Crystal & Symmetry & Functional & Shear modulus [GPa] & Young's modulus of elasticity [GPa] & ν & Calculated density [g/cm^3] & K [GPa] & Ranganathan–Ostoja-Starzewski anisotropy index \\
\hline
ScFe$_{2}$Pd$_{9}$ & P4/mmm & r2SCAN & 67.5 & 180 & 0.33 & 10.4 & 177 & 0.83 \\
Ag$_{4}$SiTe$_{5}$ & I4 & r2SCAN+rVV10 & 21.6 & 57.2 & 0.33 & 7.44 & 54.8 & 0.88 \\
LaAgO2 & R-3m & r2SCAN & 23.1 & 64.4 & 0.39 & 5.95 & 98.3 & 5.2 \\
MnPdSb$_{4}$ & P2/m & r2SCAN & 28.8 & 75.0 & 0.30 & 7.45 & 60.6 & 3.5 \\